DFT results

## stannite-type Cu2HgSnS4, neon in an interstitial position
the study of a defect (r2SCAN, against HSE06's band edges) results
defect's formation energy in mid-gap, under the growth that favours it: 1.52 eV
interstitial's formation energy in mid-gap, from its element: 1.52 eV

## orthorhombic K2Pt2Sn (Immm), neutral tin vacancy defect
r2SCAN+rVV10 results
change of the net moment by a vacancy: 0.00 μB

## orthorhombic MgAuZn (Cmcm)
r2SCAN+rVV10 results
shear modulus: 34 GPa
Young's modulus: 91 GPa

## monoclinic TlYW2O8 (C2/c)
DFT-r2SCAN results
density: 8.19 g/cm³
energy above competing phases: -38 meV/atom
cohesive energy: 6.33 eV/atom